Computed values

N on O's site in amorphous In-Ga oxide (In:Ga = 1:2) by HSE06 (remark: a learned potential made the glass; not checked against measurements, and a related check on crystals missed; a single hole may be bound too weakly) => standard deviation of the (+1/0) charge transition level over sites 0.47 eV, standard deviation of the (0/-1) charge transition level over sites 0.59 eV, standard deviation over sites of the (+1/0) transition level above the valence band maximum 0.50 eV, standard deviation over sites of the (0/-1) transition level above the valence band maximum 0.57 eV
N_O in a-InGaZnO4 (cooling rate 3 K/ps) by HSE06 (relaxed in HSE06) (remark: a learned potential made the glass; not checked against measurements, and a related check on crystals missed) => standard deviation of the (+1/-1) charge transition level over sites 0.21 eV, standard deviation of the (+1/0) charge transition level over sites 0.29 eV, standard deviation of the (0/-1) charge transition level over sites 0.32 eV, standard deviation over sites of the (+1/-1) transition level above the valence band maximum 0.22 eV, standard deviation over sites of the (+1/0) transition level above the valence band maximum 0.27 eV, standard deviation over sites of the (0/-1) transition level above the valence band maximum 0.35 eV
O vacancy that has trapped two H in amorphous In–Ga–Zn oxide of composition In:Ga:Zn = 1:3:6 by HSE06 (relaxed in HSE06) (remark: a learned potential made the glass; not checked against measurements; the RPA puts such levels lower in energy) => standard deviation of the (+2/0) charge transition level over sites 0.17 eV, standard deviation among sites of the charge-state transition level (+2/0), after any energetically downhill hop in either charge state 0.14 eV
V_OH defect (one H inside an O vacancy) in a-In-Ga-Zn-O with In:Ga:Zn = 1:1:4 by HSE06 (remark: a learned potential made the glass; not checked against measurements; the RPA puts such levels lower in energy; some of its traps are shallow in r2SCAN, and may ionise in a larger cell) => standard deviation of the (+1/-1) charge transition level over sites 0.20 eV, standard deviation among sites of the charge-state transition level (+1/-1), after any energetically downhill hop in either charge state 0.18 eV
N occupying the oxygen site in amorphous 1:2:1 In-Ga-Zn oxide by HSE06 (relaxed in HSE06) (remark: a learned potential made the glass; not checked against measurements, and a related check on crystals missed) => standard deviation of the (+1/-1) charge transition level over sites 0.23 eV, standard deviation of the (+1/0) charge transition level over sites 0.55 eV, standard deviation of the (0/-1) charge transition level over sites 0.38 eV, standard deviation over sites of the (+1/-1) transition level above the valence band maximum 0.24 eV, standard deviation over sites of the (+1/0) transition level above the valence band maximum 0.54 eV, standard deviation over sites of the (0/-1) transition level above the valence band maximum 0.39 eV
N on O's site in amorphous Ga-Zn oxide (Ga:Zn = 1:5) by HSE06 (relaxed in HSE06) (remark: a learned potential made the glass; not checked against measurements, and a related check on crystals missed) => standard deviation of the (+1/-1) charge transition level over sites 0.34 eV, standard deviation of the (+1/0) charge transition level over sites 0.52 eV, standard deviation of the (0/-1) charge transition level over sites 0.31 eV, standard deviation over sites of the (+1/-1) transition level above the valence band maximum 0.36 eV, standard deviation over sites of the (+1/0) transition level above the valence band maximum 0.54 eV, standard deviation over sites of the (0/-1) transition level above the valence band maximum 0.31 eV
interstitial O in amorphous In-Ga-Zn oxide (In:Ga:Zn = 4:2:3) by HSE06 (remark: a learned potential made the glass; not checked against measurements, and a related check on crystals missed) => standard deviation of the (0/-2) charge transition level over sites 0.28 eV, standard deviation over sites of the (0/-2) transition level above the valence band maximum 0.26 eV
N occupying the oxygen site in amorphous 3:1:2 In-Ga-Zn oxide by DD-PBE0 (remark: a learned potential made the glass; not checked against measurements, and a related check on crystals missed; a single hole may be bound too weakly) => standard deviation of the (+1/0) charge transition level over sites 0.51 eV, standard deviation of the (0/-1) charge transition level over sites 0.53 eV, standard deviation over sites of the (+1/0) transition level above the valence band maximum 0.50 eV, standard deviation over sites of the (0/-1) transition level above the valence band maximum 0.57 eV
V_O filled by two H in amorphous Ga-Zn-O, Ga:Zn = 5:1 by r²SCAN (remark: a learned potential made the glass; not checked against measurements; the RPA puts such levels lower in energy) => standard deviation of the (+2/0) charge transition level over sites 0.23 eV, standard deviation among sites of the charge-state transition level (+2/0), after any energetically downhill hop in either charge state 0.29 eV
amorphous indium zinc oxide (2:1 In:Zn) with one O replaced by F by HSE06 (remark: a learned potential made the glass; not checked against measurements; only 8 of 16 sites gave a value; some sites trap no further electrons; some of its traps are shallow in r2SCAN, and may ionise in a larger cell) => standard deviation of the (+1/-1) charge transition level over sites 0.32 eV
O vacancy that has trapped two H in amorphous In–Ga–Zn oxide of composition In:Ga:Zn = 2:1:2 by HISS (remark: a learned potential made the glass; not checked against measurements) => standard deviation of the (+2/0) charge transition level over sites 0.11 eV, standard deviation among sites of the charge-state transition level (+2/0), after any energetically downhill hop in either charge state 0.14 eV
amorphous indium zinc oxide (5:1 In:Zn) with one O replaced by N by DD-PBE0 (remark: a learned potential made the glass; not checked against measurements, and a related check on crystals missed) => standard deviation of the (+1/-1) charge transition level over sites 0.30 eV, standard deviation over sites of the (+1/-1) transition level above the valence band maximum 0.37 eV
an O vacancy holding one H in amorphous In-Ga oxide (In:Ga = 2:1) by DD-PBE0 (remark: a learned potential made the glass; not checked against measurements; leaves out sites that trap nothing; some of its traps are shallow in r2SCAN, and may ionise in a larger cell) => standard deviation of the (+1/-1) charge transition level over sites 0.25 eV, standard deviation among sites of the charge-state transition level (+1/-1), after any energetically downhill hop in either charge state 0.26 eV
F occupying the oxygen site in amorphous 3:2:1 In-Ga-Zn oxide by HISS (remark: a learned potential made the glass; not checked against measurements; some of its traps are shallow in r2SCAN, and may ionise in a larger cell) => standard deviation of the (+1/-1) charge transition level over sites 0.30 eV
H_i in a-In-Ga-O (In:Ga = 3:1) by DD-PBE0 (remark: a learned potential made the glass; not checked against measurements; some of its traps are shallow in r2SCAN, and may ionise in a larger cell) => standard deviation of the (+1/-1) charge transition level over sites 0.22 eV, standard deviation among sites of the charge-state transition level (+1/-1), after any energetically downhill hop in either charge state 0.19 eV, standard deviation across defect sites of the +1/-1 thermodynamic transition level (non-hydride configurations excluded at charge -1) 0.20 eV
N on O's site in amorphous In-Ga-Zn oxide (In:Ga:Zn = 3:1:1) by DD-PBE0 (remark: a learned potential made the glass; not checked against measurements, and a related check on crystals missed; a single hole may be bound too weakly) => standard deviation of the (+1/0) charge transition level over sites 0.31 eV, standard deviation of the (0/-1) charge transition level over sites 0.40 eV, standard deviation over sites of the (+1/0) transition level above the valence band maximum 0.28 eV, standard deviation over sites of the (0/-1) transition level above the valence band maximum 0.38 eV